Formula & System & Functional & Remark & Result \\
\hline
gaseous PdCp2 & name: bis(cyclopentadienyl)palladium & r2SCAN-D4//ωB97X-D3(BJ) & not checked against measurements; a ground state's spin is unsure; a structure keeps a stray imaginary mode & adiabatic ionization energy 5.87 eV \\
gaseous PdCp(OH) & name: (cyclopentadienyl)(hydroxo)palladium & CCSD(T)//ωB97X-D3(BJ) & not checked against measurements; a ground state's spin is unsure & adiabatic ionization energy 7.30 eV; vertical electron affinity 1.43 eV; adiabatic electron affinity 1.90 eV \\
gaseous TeMe(NHtBu) & name: (tert-butylamido)(methyl)tellurium & r2SCAN-D4//ωB97X-D3(BJ) & not checked against measurements; the ion is at best metastable & adiabatic ionization energy 6.94 eV \\
gaseous Sc(allyl)2 & name: bis(allyl)scandium & ωB97M-V//ωB97X-D3(BJ) & not checked against measurements & adiabatic ionization energy 5.25 eV \\
gaseous Cr(CO)4 & name: tetracarbonylchromium & CCSD(T)//ωB97X-D3(BJ) & a large triples correction; a ground state's spin is unsure & adiabatic ionization energy 7.12 eV \\
gaseous ScPhCl2 & name: dichloro(phenyl)scandium & PBE0-D3(BJ)//ωB97X-D3(BJ) & not checked against measurements & adiabatic ionization energy (the cation is rearranged) 7.97 eV; vertical electron affinity 1.01 eV; adiabatic electron affinity (the anion is rearranged) 1.50 eV; anion vertical detachment energy (the anion is rearranged) 1.77 eV \\
gaseous CrO2(OH)(OtBu) & name: (tert-butoxo)(hydroxo)dioxochromium & B2GP-PLYP-D3(BJ)//ωB97X-D3(BJ) & not checked against measurements; the double hybrid and the other functionals disagree; spin-contaminated; the ion is at best metastable & adiabatic ionization energy 12.78 eV \\